Computed values

Q: What does r²SCAN+rVV10 give for Sr-doped polar orthorhombic Hf0.5Zr0.5O2 (Pca2₁) with Sr on 3.12% of cation sites and charge-compensating vacancies on 1.56% of O sites ((001) film, -1% biaxial strain, one Zr16Hf15SrO63 SQS)?
A: The mean Born effective charge of Sr is 2.66 e, the mean Born effective charge of Hf is 5.23 e, the mean Born effective charge of Zr is 5.30 e and the mean Born effective charge of O is -2.63 e.

Q: What does TASK give for an O vacancy close to the o-Hf0.5Zr0.5O2(100)/a-SiO2 heterointerface (interface 1, 3.0 Å deep in orthorhombic Hf0.5Zr0.5O2, 2 bonds to Hf and 2 to Zr) (remark: one site in one model; a nearby site is lower; a lower state of another sort isn't counted; the same calculation in HSE06 missed its lab check)?
A: The transition level above valence band of orthorhombic Hf0.5Zr0.5O2 (+2/+1) is 3.50 eV.

Task: estimate the rev-vdW-DF2 result for the band of the rock of NH2 bonded to Al (2 modes per cell) at the reacting site before the step N-H* + SiMe3(NMe2) → N-SiMe3* + HNMe2 on AlN(10-10) with NH2 and H coadsorbed one per site on all first-layer Al and N atoms respectively (computational cell 0.9 nm² in area) (remark: less sure, as it couples to atoms that were held).
Answer: harmonic wavenumber (intensity-weighted mean) 729 cm-1

Task: estimate the LAK on r²SCAN geometries result for a Zn atom (neighbours O at 1.89, 1.95, 1.97 and 1.99 Å; nearest metal In at 2.88 Å; 6.0 Å from the defect) at an O vacancy holding one H (charge 0; as H on metal; the missing O was bonded to 1 Ga and 3 Zn; nearest metals Zn at 1.5 Å, Ga at 2.1 Å, Zn at 2.6 Å, Zn at 3.1 Å and Ga at 3.2 Å) in In-Ga-Zn oxide (amorphous, 1:3:6 metal atomic ratio) (remark: not checked against measurements; a learned potential made the glass; the isotropic part lacks core polarization; this form is never the stable one in HSE06).
Answer: isotropic ⁶⁷Zn hyperfine coupling 9.8 MHz, principal ⁶⁷Zn hyperfine value (smallest in size) 8.9 MHz, principal ⁶⁷Zn hyperfine value (middle in size) 9.2 MHz and principal ⁶⁷Zn hyperfine value (largest in size) 11.4 MHz

Q: What does transition-state theory on optB88-vdW//r²SCAN+rVV10 give for the reaction SiH3Cl → SiH3* + Cl* (opening one of the surface's Si-Si bonds) on Si(100)-2×1:Cl, with a single Cl on every dimer atom (lateral cell area 1.18 nm², under 10 Pa of gas) (remark: r2SCAN+rVV10 missed its lab check on sticking probabilities; with estimated vibrations)?
A: The log10 of the rate constant of the reaction from the adsorbed state in s⁻¹ (250 °C) is -16.4.

Task: estimate the r²SCAN+rVV10 result for one F atom on free-standing pristine monolayer 1H-WS2 (at the transition state for passing through).
Answer: distance from the sheet's mid-plane 1.48 Å, Bader charge of F -0.74 e, magnetic moment in the PAW sphere of F 0.09 μB, shortest distance from the guest F to the sheet's S 2.22 Å, shortest distance from the guest F to the sheet's W 2.34 Å and largest displacement of an atom of the sheet 0.40 Å

Task: estimate the r²SCAN+rVV10 result for a surface Ga atom (bonded to 3 N, and to C of the adsorbate; 0.2 Å above the adsorbate-free surface's top heavy atom) beside reacted SiMe3Cl (split into C2H6ClSi (on Ga and N) and CH3 (on Ga)) on bare GaN(10-10) (coverage 1.01 per nm²) (remark: other products may be lower).
Answer: shortest bond length Ga-N 1.96 Å, longest bond length Ga-N 2.07 Å and bond length Ga-C (to the adsorbate) 1.98 Å

Task: estimate the r²SCAN+rVV10 result for a shorted Hf0.5Zr0.5O2 FeCAP (Pca21 phase, (001) orientation) with CoSi2(110) on both sides (8-cation-layer single-domain film, chemically ordered alloy, fluorite-type CoSi2 electrodes strained to match it, atomically abrupt interfaces, cubic fluorite as the polarization reference) (remark: not checked against measurements).
Answer: out-of-plane electric field in the film (negative if it opposes the polarization) 0.6 MV/cm